First-principles data

Within HSE06, orthorhombic perovskite lanthanum gallate is found to have a formation energy of -2.80 eV atom⁻¹.
AlFePbCaO5 (P212121) was studied in r2SCAN+U, where its modulus of rigidity equals 63 GPa and its E-modulus equals 159 GPa.